gaseous Mo(allyl), name: (allyl)molybdenum by B2GP-PLYP-D3(BJ)//ωB97X-D3(BJ) => quartet-to-sextet electronic energy change 0.43 eV
gaseous Mn(MeCp)(CO)2⁺, quartet, cation of: dicarbonyl(methylcyclopentadienyl)manganese by r2SCAN-D4//ωB97X-D3(BJ) => quartet-to-sextet electronic energy change 0.82 eV
gaseous CoOBr2, name: dibromooxocobalt by ωB97M-V//ωB97X-D3(BJ) => quartet-to-sextet electronic energy change 0.27 eV
gaseous MoCl2(NCMe)2⁻, quartet, anion of: bis(acetonitrile)dichloromolybdenum by ωB97M-V//ωB97X-D3(BJ) (remark: a ground state's spin is unsure; the ion is at best metastable) => quartet-to-sextet electronic energy change 0.07 eV